Calculated properties

tetragonal titanium manganese ruthenium germanide (TiMnRuGe) (No. 119) by DFT (r2SCAN) -> mass per unit volume 8.18 g/cm^3, ΔE vs. competing phases 150 meV/atom, cohesive energy E_c 4.97 eV per atom, Fermi-level density of states 0.29 per eV per atom
hexagonal strontium zirconium niobium nitride (SrZr₂NbN₅) (No. 194) by DFT (r2SCAN) -> mass per unit volume 5.90 g/cm^3, ΔE vs. competing phases 121 meV/atom, cohesive energy E_c 6.25 eV per atom, Fermi-level density of states 0.15 per eV per atom
CuMnCrO4 (Imma) by r²SCAN+U -> mass per unit volume 5.40 g/cm^3, ΔE vs. competing phases 10 meV/atom
hexagonal scandium nitride (Sc₃N) (No. 194) by DFT (r2SCAN) -> mass per unit volume 3.43 g/cm^3, ΔE vs. competing phases 15 meV/atom, cohesive energy E_c 5.30 eV per atom, Fermi-level density of states 0.46 per eV per atom
CoPtO3 (R-3) by r²SCAN+U -> mass per unit volume 9.28 g/cm^3
orthorhombic V-Cr-Ni compound V₂CrNi (No. 40) by DFT (r2SCAN) -> mass per unit volume 7.14 g/cm^3, cohesive energy E_c 4.44 eV per atom, Fermi-level density of states 0.791 per eV per atom
orthorhombic Cs₂V₂As₂S (No. 65) by r²SCAN+rVV10 -> mass per unit volume 4.84 g/cm^3, ΔE vs. competing phases 231 meV/atom, cohesive energy E_c 3.64 eV per atom, Fermi-level density of states 0.42 per eV per atom
MnSe2 (Pnnm) by DFT (r2SCAN) -> mass per unit volume 5.28 g/cm^3, ΔE vs. competing phases 75 meV/atom, cohesive energy E_c 3.36 eV per atom